Computed values

According to r2SCAN+rVV10, polar Pca2₁ ZrO2 containing Y on 12.5% of cation sites together with compensating O-site vacancies on 3.12% of O sites ((001) film at -2% biaxial strain, one quasi-random Zr28Y4O62 cell, single domain, axis 1 the long one and 3 along the polarization as counted from fluorite) (remark: a more distorted form of the stress-free polar phase is lower; linear only in small strains; functionals disagree widely) has an e33^clamped-ion of 0.56 C/m² and an e33 − e33^(0), with e33^(0) the clamped-ion term of 0.17 C/m². According to r2SCAN+rVV10, polar orthorhombic (Pca21) HfO2 with La on 6.25% of the cation sites and V on 6.25% of the cation sites (stress-free, one quasi-random Hf28La2V2O64 cell, single domain, axis 1 the long one and 3 along the polarization as counted from fluorite) (remark: functionals disagree widely) has an e33^clamped-ion of 0.58 C/m² and an e33 − e33^(0), with e33^(0) the clamped-ion term of -1.91 C/m².